Computed values

BaMoO6Se (space group P2_1/c) by r²SCAN -> highest phonon frequency 921 cm-1, highest longitudinal phonon frequency at gamma 919 cm-1, mean phonon frequency 357 cm-1, Debye temperature of the mean phonon frequency 685 K, widest phonon gap 91 cm-1, zero point energy 66.4 meV/atom
CaHf2F11 (calcium hafnium fluoride) (space group Ibam) by r²SCAN (remark: has imaginary modes; may be too low, without LO-TO splitting) -> highest phonon frequency 626 cm-1
Cs2Mn3Te4 (cesium manganese telluride) (space group Ibam) by r2SCAN+rVV10 -> highest phonon frequency 220 cm-1, highest longitudinal phonon frequency at gamma 220 cm-1, mean phonon frequency 106 cm-1, Debye temperature of the mean phonon frequency 203 K, widest phonon gap 32 cm-1, zero point energy 19.7 meV/atom
RaPa2S5 (radium protactinium sulfide) (space group I4/mcm) by r2SCAN+rVV10 (remark: has imaginary modes; may be too low, without LO-TO splitting) -> highest phonon frequency 312 cm-1
Bi2PrO4I (space group P4/mmm) by r²SCAN -> highest phonon frequency 531 cm-1, mean phonon frequency 236 cm-1, Debye temperature of the mean phonon frequency 453 K, widest phonon gap 0 cm-1, zero point energy 43.9 meV/atom, isochoric specific heat at 298 K 0.232 J/(g K)
Rb2CaEuSb2 (rubidium calcium europium antimonide) (space group P-4m2) by r2SCAN+rVV10 -> highest phonon frequency 186 cm-1, highest longitudinal phonon frequency at gamma 186 cm-1, mean phonon frequency 88 cm-1, Debye temperature of the mean phonon frequency 169 K, widest phonon gap 10 cm-1, zero point energy 16.4 meV/atom
Sr3CaMn2O5S2 (space group I-4m2) by r²SCAN -> highest phonon frequency 720 cm-1, highest longitudinal phonon frequency at gamma 652 cm-1, mean phonon frequency 267 cm-1, Debye temperature of the mean phonon frequency 512 K, widest phonon gap 0 cm-1, zero point energy 49.6 meV/atom
CdHg2SeS2 (space group Cmc2_1) by r2SCAN+rVV10 (remark: may be too low, without LO-TO splitting) -> highest phonon frequency 285 cm-1
SrTi2O5 (strontium titanium oxide) (space group Cmcm) by r²SCAN -> highest phonon frequency 757 cm-1, highest longitudinal phonon frequency at gamma 757 cm-1, mean phonon frequency 353 cm-1, Debye temperature of the mean phonon frequency 677 K, widest phonon gap 0 cm-1, zero point energy 65.6 meV/atom
SrCu6P2 (space group P4/mmm) by r²SCAN -> highest phonon frequency 337 cm-1, mean phonon frequency 169 cm-1, Debye temperature of the mean phonon frequency 324 K, widest phonon gap 15 cm-1, zero point energy 31.4 meV/atom, isochoric specific heat at 298 K 0.395 J/(g K)
Cs3OCl (space group Pnma) by r2SCAN+rVV10 -> highest phonon frequency 325 cm-1, highest longitudinal phonon frequency at gamma 325 cm-1, mean phonon frequency 100 cm-1, Debye temperature of the mean phonon frequency 191 K, widest phonon gap 0 cm-1, zero point energy 18.6 meV/atom
CaGeSiO5 (space group C2/c) by r²SCAN -> highest phonon frequency 1023 cm-1, highest longitudinal phonon frequency at gamma 1022 cm-1, mean phonon frequency 455 cm-1, Debye temperature of the mean phonon frequency 874 K, widest phonon gap 100 cm-1, zero point energy 84.7 meV/atom